Simulation summary

Crystal; Case; Theory; Remark; ΔE_ads (negative means binding) [eV]
SiMe2(NMe2)2 adsorbed on bare MgO(100); non-dissociative adsorption, θ = 0.71 nm⁻²; ωB97M-V//r2SCAN+rVV10; not checked against measurements; -1.08
H2-adsorbed hydroxylated bixbyite Y2O3 (111) surface, 3.1 bridging OH groups/nm²; non-dissociative adsorption, θ = 0.52 nm⁻²; RPBE-D3//r2SCAN+rVV10; not checked against measurements; -0.12